We ran PW91 on a sheet of ZrSSe (remark: doubtful) and found that its electron affinity is 5.14 eV.